Calculations on Ga$_3$InZn$_4$Ba$_2$ (space group P$\bar{4}$m2) with r2SCAN yield an average Bader charge of Ba of 1.21 e, an average Bader charge of Zn of -0.24 e, an average Bader charge of In of -0.15 e and an average Bader charge of Ga of -0.43 e.
With r2SCAN, we obtain for InAu$_4$Cu$_8$ (space group Pmm2) an average Bader charge of Cu of 0.19 e, an average Bader charge of Au of -0.49 e and an average Bader charge of In of 0.44 e.
With r2SCAN, we obtain for AlCu$_4$Mg (space group F$\bar{4}$3m) an average Bader charge of Mg of 1.61 e, an average Bader charge of Cu of -0.57 e and an average Bader charge of Al of 0.69 e.
With r2SCAN, we obtain for Sc$_5$AsSe$_4$ (space group Immm) an average Bader charge of Sc of 1.60 e, an average Bader charge of As of -1.87 e and an average Bader charge of Se of -1.54 e.
Calculations on TaFeTe$_3$ (space group P2$_1$/m) with r2SCAN+rVV10 yield an average Bader charge of Fe of 0.35 e, an average Bader charge of Ta of 1.33 e and an average Bader charge of Te of -0.56 e.
With r2SCAN, we obtain for CsRbRe2O8 (space group R-3m) an average Bader charge of Cs of 0.94 e, an average Bader charge of Rb of 0.91 e, an average Bader charge of Re of 2.89 e and an average Bader charge of O of -0.95 e.
With r2SCAN, we obtain for NbScLaNaO$_6$ (space group C2/m) an average Bader charge of Na of 0.90 e, an average Bader charge of La of 2.17 e, an average Bader charge of Sc of 2.11 e, an average Bader charge of Nb of 2.85 e and an average Bader charge of O of -1.34 e.
Calculations on AlNiPt$_2$ (space group P4/mmm) with r2SCAN yield an average Bader charge of Pt of -1.19 e, an average Bader charge of Ni of 0.21 e and an average Bader charge of Al of 2.16 e.
With r2SCAN, we obtain for BaHfB$_2$O$_6$ (space group R$\bar{3}$c) an average Bader charge of Ba of 1.69 e, an average Bader charge of Hf of 2.80 e, an average Bader charge of B of 2.42 e and an average Bader charge of O of -1.55 e.
Calculations on CaLaIr4Si4 (space group P4/mmm) with r2SCAN yield an average Bader charge of Ca of 1.41 e, an average Bader charge of La of 1.58 e, an average Bader charge of Ir of -1.52 e and an average Bader charge of Si of 0.77 e.
With r2SCAN+rVV10, we obtain for C$_{12}$H$_{12}$N$_6$O$_2$ (space group P2$_1$/c) an average Bader charge of C of 0.58 e, an average Bader charge of H of 0.09 e, an average Bader charge of O of -0.80 e and an average Bader charge of N of -1.06 e.
Calculations on U$_2$NaCs$_3$Se$_6$ (space group C2/m) with r2SCAN+rVV10 yield an average Bader charge of Cs of 0.77 e, an average Bader charge of Na of 0.86 e, an average Bader charge of U of 1.98 e and an average Bader charge of Se of -1.19 e.
With r2SCAN, we obtain for SnB$_5$O$_7$F$_3$ (space group Cmc2$_1$) an average Bader charge of Sn of 1.66 e, an average Bader charge of B of 2.45 e, an average Bader charge of O of -1.62 e and an average Bader charge of F of -0.86 e.
With r2SCAN, we obtain for SnRh$_3$La$_6$ (space group P2$_1$/m) an average Bader charge of La of 1.21 e, an average Bader charge of Rh of -1.84 e and an average Bader charge of Sn of -1.74 e.
Calculations on Nb$_3$S$_5$ (space group P1) with r2SCAN yield an average Bader charge of Nb of 1.61 e and an average Bader charge of S of -0.97 e.
Calculations on Mn4Pt15Al (space group P4/mmm) with r2SCAN yield an average Bader charge of Mn of 1.12 e, an average Bader charge of Pt of -0.45 e and an average Bader charge of Al of 2.19 e.
With r2SCAN, we obtain for RhCr$_2$B$_2$ (space group Immm) an average Bader charge of Cr of 0.91 e, an average Bader charge of Rh of -0.71 e and an average Bader charge of B of -0.56 e.
With r2SCAN, we obtain for Au$_2$YSi (space group Pnma) an average Bader charge of Y of 1.81 e, an average Bader charge of Au of -1.00 e and an average Bader charge of Si of 0.19 e.
With r2SCAN, we obtain for LaNbRh2Sb2 (space group Pmn21) an average Bader charge of La of 1.46 e, an average Bader charge of Nb of 1.37 e, an average Bader charge of Rh of -1.06 e and an average Bader charge of Sb of -0.36 e.
With r2SCAN+rVV10, we obtain for Ta$_2$AgF$_{12}$ (space group P$\bar{1}$) an average Bader charge of Ag of 1.37 e, an average Bader charge of Ta of 3.28 e and an average Bader charge of F of -0.66 e.
Calculations on MoCr2MnAl2 (space group P4mm) with r2SCAN yield an average Bader charge of Mo of -0.80 e, an average Bader charge of Cr of -0.14 e, an average Bader charge of Mn of -0.29 e and an average Bader charge of Al of 0.69 e.
With r2SCAN, we obtain for GaMgScLa (space group F$\bar{4}$3m) an average Bader charge of La of 0.85 e, an average Bader charge of Sc of 1.21 e, an average Bader charge of Mg of -0.02 e and an average Bader charge of Ga of -2.04 e.
Calculations on AlTaO4 (space group Cmmm) with r2SCAN yield an average Bader charge of Al of 2.60 e, an average Bader charge of Ta of 3.05 e and an average Bader charge of O of -1.41 e.
With r2SCAN, we obtain for PtNbZr$_2$ (space group P4/mmm) an average Bader charge of Zr of 1.19 e, an average Bader charge of Nb of -0.30 e and an average Bader charge of Pt of -2.07 e.